Relaxed structures from a DFT study of the aqueous oxidation of the Si-Si bond of Si(OH)-Si at a corner of a ten-atom cage cut from silicon and capped with H, as on a (111) face (a cluster model of silicon) by peracetic acid with HF; 3 further explicit waters, its parts already together

They can include metastable forms and fragments. Learned potentials proposed many of the starting structures.

The reactants' complex (2 C, 1 F, 27 H, 7 O and 10 Si atoms, singlet), relaxed in B3LYP-D4 in a continuum of water:
47
pbc="F F F"
O 1.093 -0.682 -1.13
Si 0.766 0.298 0.186
Si -1.093 -0.506 1.384
Si -1.451 0.82 3.29
Si -1.899 3.016 2.593
Si -0.069 3.853 1.384
Si 1.834 3.839 2.759
Si 2.287 1.648 3.468
Si 0.448 0.82 4.667
Si 2.65 0.284 1.592
Si 0.318 2.503 -0.498
O -1.131 -3.411 -4.008
O -1.682 -2.094 -3.915
C -2.13 -1.783 -2.681
C -2.667 -0.385 -2.656
O -2.083 -2.541 -1.733
F 1.325 -2.809 -4.056
O 1.731 -3.112 -1.681
O -0.308 -4.509 -0.96
O 0.903 -0.187 -3.694
H -0.001 0.007 -3.984
H -2.315 -0.456 0.537
H -0.867 -1.925 1.779
H -2.622 0.29 4.049
H -3.119 3.036 1.738
H -2.155 3.884 3.776
H -0.355 5.248 0.938
H 1.603 4.714 3.942
H 3.003 4.38 2.01
H 3.502 1.64 4.334
H 0.2 1.669 5.865
H 0.735 -0.564 5.137
H 2.933 -1.111 2.033
H 3.837 0.77 0.833
H 1.472 3.038 -1.274
H -0.876 2.52 -1.388
H -0.137 -3.203 -4.062
H -3.594 -0.369 -2.067
H -1.924 0.248 -2.145
H -2.839 0.006 -3.666
H 0.967 -3.707 -1.35
H 1.604 -3.024 -2.726
H 0.956 -0.377 -2.079
H 1.055 -1.132 -3.946
H -0.415 -4.564 0.003
H -1.015 -3.896 -1.267
H 1.526 -2.18 -1.333

The products' complex (2 C, 1 F, 27 H, 7 O and 10 Si atoms, singlet), relaxed in B3LYP-D4 in a continuum of water:
47
pbc="F F F"
O 0.856 -2.08 -0.655
Si 1.182 -0.468 -0.435
Si 2.055 0.4 -2.44
Si 2.482 2.695 -2.185
Si 4.081 2.968 -0.489
Si 3.213 2.186 1.547
Si 1.371 3.526 2.119
Si -0.31 3.484 0.479
Si 0.56 3.943 -1.656
Si -1.328 1.373 0.451
Si 2.659 -0.091 1.366
O -0.243 0.286 -0.136
O -1.341 -2.916 0.682
C -1.628 -2.684 1.864
C -0.623 -2.192 2.858
O -2.846 -2.825 2.326
F -4.648 -3.106 -1.837
O -2.604 -1.937 -1.556
O -4.645 -3.872 0.77
O -0.485 -2.654 -3.058
H 0.143 -2.459 -0.076
H 1.09 0.166 -3.552
H 3.333 -0.283 -2.784
H 3.028 3.225 -3.469
H 5.318 2.217 -0.841
H 4.439 4.408 -0.356
H 4.247 2.341 2.613
H 1.852 4.926 2.293
H 0.795 3.081 3.419
H -1.34 4.512 0.812
H 0.928 5.386 -1.724
H -0.497 3.701 -2.678
H -1.751 0.95 1.812
H -2.521 1.36 -0.433
H 3.915 -0.85 1.108
H 2.088 -0.57 2.654
H 0.119 -2.505 -2.296
H 0.375 -2.566 2.601
H -0.9 -2.473 3.882
H -0.603 -1.091 2.792
H -3.502 -3.185 1.633
H -1.898 -2.173 -2.219
H -2.243 -2.261 -0.698
H -3.728 -2.584 -1.759
H -4.711 -3.604 -0.175
H -0.211 -2.004 -3.724
H -5.523 -3.704 1.147

The reactants' complex (2 C, 1 F, 27 H, 7 O and 10 Si atoms, singlet), relaxed in B3LYP-D4 in a continuum of water:
47
pbc="F F F"
O -0.734 1.127 1.301
Si -0.524 0.45 -0.22
Si -2.653 0.437 -1.218
Si -2.554 -0.47 -3.381
Si -1.088 0.807 -4.694
Si 1.044 0.816 -3.712
Si 1.835 -1.391 -3.58
Si 0.374 -2.682 -2.273
Si -1.76 -2.673 -3.248
Si 0.268 -1.765 -0.113
Si 0.91 1.748 -1.559
O 2.288 0.501 1.773
O 3.024 1.514 2.466
C 2.283 2.601 2.758
C 3.122 3.663 3.398
O 1.096 2.692 2.511
F -0.573 -0.818 4.812
O -2.154 -0.07 3.226
O 1.814 -1.217 3.673
O -3.371 -2.161 2.029
H 0.04 1.573 1.728
H -3.598 -0.366 -0.39
H -3.181 1.83 -1.276
H -3.918 -0.458 -3.986
H -1.597 2.202 -4.811
H -1.009 0.232 -6.066
H 1.976 1.632 -4.545
H 3.197 -1.406 -2.977
H 1.935 -1.969 -4.949
H 0.882 -4.083 -2.19
H -1.697 -3.272 -4.611
H -2.693 -3.497 -2.429
H 1.621 -1.823 0.502
H -0.645 -2.588 0.73
H 0.377 3.136 -1.651
H 2.27 1.823 -0.96
H -3.825 -1.823 1.24
H 3.264 4.468 2.66
H 2.573 4.075 4.256
H 4.101 3.28 3.712
H 0.946 -1.063 4.119
H -1.652 0.396 2.502
H -2.603 -0.844 2.788
H -1.303 -0.486 4.082
H 2.102 -0.164 2.519
H -2.687 -2.753 1.676
H 2.478 -1.164 4.377

An intermediate (2 C, 1 F, 27 H, 7 O and 10 Si atoms, singlet), relaxed in B3LYP-D4 in a continuum of water:
47
pbc="F F F"
O 2.184 1.471 0.305
Si 0.757 0.709 -0.287
Si -1.253 1.935 -0.208
Si -2.954 0.98 -1.518
Si -3.049 -1.347 -1.245
Si -1.047 -2.34 -1.959
Si -0.619 -1.731 -4.182
Si -0.354 0.597 -4.246
Si -2.464 1.491 -3.753
Si 1.233 1.272 -2.64
Si 0.775 -1.617 -0.662
O 0.611 0.348 1.701
O -0.628 -0.337 1.895
C -0.568 -1.315 2.809
C -1.889 -2.009 2.936
O 0.439 -1.601 3.434
F 2.912 2.257 4.156
O 3.101 -1.571 2.795
O 3.739 0.81 2.229
O 0.658 2.203 3.492
H 2.697 1.981 -0.34
H -0.986 3.288 -0.783
H -1.771 2.166 1.17
H -4.271 1.573 -1.137
H -4.179 -1.89 -2.052
H -3.317 -1.689 0.178
H -1.171 -3.824 -1.851
H 0.618 -2.42 -4.647
H -1.733 -2.158 -5.077
H 0.052 1.013 -5.623
H -3.495 0.931 -4.672
H -2.467 2.972 -3.926
H 1.4 2.749 -2.847
H 2.533 0.69 -3.11
H 2.014 -1.95 -1.426
H 0.822 -2.441 0.578
H 0.609 1.5 2.755
H -1.841 -2.931 2.334
H -2.714 -1.389 2.565
H -2.049 -2.287 3.986
H 3.483 1.383 3.019
H 3.21 -2.139 2.016
H 2.129 -1.546 2.966
H 3.501 -0.177 2.465
H 3.117 1.078 1.459
H 0.389 3.046 3.092
H 1.833 2.267 3.857
